Calculated properties

| Crystal | System | Theory | Distance from Si to its nearest bonded H neighbour [Å] | max. Si-H bond distance [Å] | Si-N bond distance [Å] | Shortest Si(adsorbate)–Cu(surface) bond length [Å] | d_max(Si–Cu) to the surface [Å] | Vertical distance above the highest heavy atom of the adsorbate-free surface [Å] |
|---|---|---|---|---|---|---|---|---|
| adsorbate-free Cu (111) facet | Si atom (bonded to 3 H and N, and to 3 Cu of the surface; one of 2 alike) of intact adsorbed trisilylamine, surface coverage 1.14 nm⁻² | r2SCAN+rVV10 | 1.49 | 1.65 | 1.77 | 2.36 | 2.73 | 2.0 |